Calculated properties

compound, symmetry, case, theory, volume [Å³/atom]
Ti2NbAl2, Amm2, -, PET-OMAD-S (machine-learned potential), 16.2
MgPb4S5, R-3m, -, PBEsol, 24.0
Mg2Zn3Se5, R3m, -, r2SCAN, 24.1
InGa2Al3As6, P3m1, +3% biaxial strain in the (0001) plane, PET-OMAD-S+D3(BJ) (machine-learned potential), 24.0
Y2ZrP3, I4/mmm, -1% biaxial strain in the (001) plane, r²SCAN+SOC, 20.8
InAl3PSb3, Pmm2, -, OFR2, 27.9
ScSH, P-6m2, -, PET-OMat-S (machine-learned potential), 12.5
NbRuIrMo, Pmmm, -, HSEsol, 14.7